Computed values

TiN(100) (clean surface), C atom (bonded to 3 H and Al, and to Ti of the surface; one of 2 alike) of intact adsorbed AlMe3, coverage 0.86 per nm²; r2SCAN ΔSCF on r2SCAN+rVV10 geometries (remark: not checked against measurements; the hole is probably overscreened in this small cell); chemical shift of the carbon 1s binding energy relative to carbon bound to 3 H and Al in vapour-phase trimethylaluminium, after adding the work function that the surface has before adsorption -2.30 eV; final-state (screening) part of the C 1s shift (relative to C bonded to 3 H and Al in gaseous AlMe3, after adding the adsorbate-free surface's work function) -2.16 eV
germanium (Fd3̄m, #227), in uniaxial strain normal to (111), lateral lattice held; r2SCAN meta-GGA; strain energy at 18% tensile strain 249.1 meV/atom; strain energy at 19.5% tensile strain 279.6 meV/atom; strain energy at 21% tensile strain 308.9 meV/atom
gaseous c-C4H3F5, name: 1,1,2,2,3-pentafluorocyclobutane; ωB97X-D3(BJ); zero-point energy EZP 1.970 eV
quartz-type germanium dioxide, Ge vacancy defect (Vac_Ge), charge -3, spin 1/2, about C1 symmetry; PBEsol on HSE06 geometries (remark: this charge is never the stable one; another electronic state than HSE06's); total spin population on the Ge atoms -0.01 electrons; total spin population on the O atoms 1.01 electrons
Al-for-Ti substitution in a monoclinic HfO₂(010) stack with TiN(001) electrodes on both sides and 7.5 extra O per nm², in the electrode's outer plane at interface 1, at a site bonded to 5 N + 1 O, 9.4×10¹³ per cm²; r2SCAN meta-GGA (remark: one site in one model; not checked against measurements); E_form at the electrode's EF, chemical potentials from fcc Al and hcp Ti 1.55 eV
InGaZnO4 (P2/m), Mg on Zn's site next to Sn on In's site, Ga and Zn ordered in rows, charge +1, on the In site with 6 O at 2.17 to 2.23 Å; r2SCAN meta-GGA; net Bader charge of one oxygen atom located 1.0 Å from the centre of the defect -1.34 e; net Bader charge of one oxygen atom located 2.1 Å from the centre of the defect -1.37 e; ⟨q_Bader⟩ over 2 O atoms at 2.5 Å from the defect centre -1.29 e; net Bader charge of one indium atom located 2.9 Å from the centre of the defect 1.94 e; net Bader charge of one indium atom located 3.0 Å from the centre of the defect 1.94 e; net Bader charge of one oxygen atom located 3.0 Å from the centre of the defect -1.28 e
surface reaction CHOH_ads → COH_ads + H_ads on CoSi₂(110), Co/Si termination; RPBE//rev-vdW-DF2 (remark: not checked against measurements); reaction energy relative to isolated adsorbed species, without coadsorbate interactions 0.47 eV
amorphous In-Ga-Zn oxide (In:Ga:Zn = 2:2:1), Ga atom (bonded to 4 O at 1.80 to 1.88 Å), defect-free, quenched sample 3; LAK on r2SCAN geometries (remark: such values missed their lab check; a learned potential made the glass); ⁷¹Ga C_Q 15.7 MHz